Calculations on TiNbAlC (P-3m1) with r2SCAN yield a density of states within about 0.4 eV of the Fermi level of 0.325 states/eV per atom.
With PBEsol, we obtain for CsRbSnBr6 (F-43m) a density of 4.405 g/cm³, a mean distance to the nearest neighbour of 2.880 Å, a lattice constant a of 10.72 Å and a mean distance from Br to its nearest neighbour of 2.620 Å.
Calculations on a (100)-oriented tetragonal Ni3Fe surface (#139) (7.1 Å thick film) with PBE yield a surface energy of 2.32 J/m².
Calculations on a (0001)-oriented hexagonal-diamond Ge surface (#194) (13.2-Å-thick slab passivated with hydrogen) with HSE06 yield a calculated smallest direct gap of 0.749 eV.
Calculations on a (100)-oriented D022 NbGa3 surface (7.7 Å thick film) with WC yield a work function of 4.31 eV.
With PBEsol0, we obtain for trigonal CdMn3Se4 (#156) (at a (0001) biaxial strain of +2.4%) a calculated widest gap near the Fermi level of 2.165 eV, a calculated gap between filled and empty levels of 2.165 eV and a largest spin moment on one atom of 4.543 μB.
In experiments on CdS (P63mc), the band gap is 2.45 eV (wurtzite, direct). With PBE+D3(BJ), we obtain for wurtzite CdS a calculated band gap of 1.35 eV.
Calculations on Cu3Zn (R-3m) with LDA yield a density of states within about 0.2 eV of the Fermi level of 0.272 states/eV per atom and a mean Fermi velocity of 10.52 10⁵ m/s.
With PBEsol, we obtain for a V(Si)^0 center (next to 3 Ge and 1 Si) in rhombohedral GeSi3 (#160) (28-atom simulation cell) (remark: doubtful) a net spin moment of the cell of 0.222 μB and a largest spin moment on one atom of 0.041 μB.
Calculations on a (100)-oriented orthorhombic Al5P2As3 surface (#44) (5.9 Å thick film) with PBE+D4 yield an ionization energy of 5.49 eV.
With PBEsol, we obtain for Co substituting for Cr in CrF3 (R-3c) (1 in 8) a net spin moment of the cell of 21 μB and a largest spin moment on one atom of 2.365 μB.
With PET-MAD-S 1.6 (machine-learned potential), we obtain for a (001)-oriented surface of aurostibite (AuSb2) (6.8 Å thick film) (remark: doubtful: the cells may differ in a second way, such as a distortion that only some of them made, so their differences needn't come from the stated change) a surface energy of 0.42 J/m².